cubic Au12Ge (space group #204) was studied in PBEsol, where its bulk modulus B equals 155 GPa.

Within PET-OMat-S (machine-learned potential), tetragonal Y3Ru2Ni (space group #123) is found to have a VRH shear modulus G of 39.00 GPa, an E_VRH of 103.3 GPa, a c11 of 180.3 GPa, a c12 of 56.92 GPa, a c13 of 63.49 GPa and a c33 of 158.1 GPa.

Within MACE-MPA-0 (machine-learned potential), Al incorporated on the In sublattice in B2 PdIn (1 in 16) is found to have a substitutional energy of -0.50 eV.

B incorporated on the Ge sublattice in pyrochlore indium germanate (1 in 8) was studied in AM05, where its net magnetic moment of the simulation cell (spin only) equals 0.999 Bohr magnetons and its highest spin magnetic moment among all atomic sites equals 0.311 Bohr magnetons.

trigonal tantalum digermanide (space group #153) was studied in optB88-vdW, where its DOS within ~0.4 eV of EF equals 0.320 states/eV per atom.

Within SOGGA, the neutral Y self-interstitial in orthorhombic Y4AlS3 (space group #65) (32-atom cell) is found to have a DOS within ~0.4 eV of EF of 0.441 states/eV per atom.

the (010) orthorhombic ordered Ba1.5Sr1.5Mg surface (space group #71) (8.9 Å film) was studied in HSE06, where its work function Φ equals 2.50 eV.

the (100) tetragonal MgPd8 surface (space group #139) (4.1 Å film) was studied in PBEsol, where its specific surface energy equals 2.03 J m⁻².

the (11-20) rhombohedral Pt2AgCu4 surface (space group #160) (4.0 Å film) was studied in r²SCAN, where its work function Φ equals 4.71 eV.

Na on a lattice site in gold (1 in 27) was studied in rev-vdW-DF2 (remark: doubtful), where its DOS within ~0.4 eV of EF equals 0.288 states/eV per atom.

Within PBEsol, the (110) orthorhombic Ag2GeSbS4 surface (space group #31) (10.3 Å film) is found to have an electron affinity of 3.65 eV.

Within r²SCAN, the (010) monoclinic WSi3C4 surface (space group #8) (4.6 Å film) is found to have an average nearest-neighbour interatomic distance of 1.840 Å, a height difference between the highest and lowest nuclei in the film of 3.265 Å and a smallest interatomic separation of 1.777 Å.